First-principles data

## SnGeSe4 [P2/m], +2% strain applied along the [001] axis
DFT-LDA results
strain energy: 2.610 meV/atom
uniaxial stress (tension positive): 1.709 GPa

## BiSbTe3 [R3m], +1.5% strain applied along the [11-20] axis
HSE06 hybrid DFT results
calculated band-gap energy: 0.28 eV